Computed values

At the PBEsol level, the (11-20) facet of Ta<sub>4</sub>C<sub>2</sub>N in R-3m, no. 166 (7.8 Å thin film) shows a surface energy of 3.41 J/m².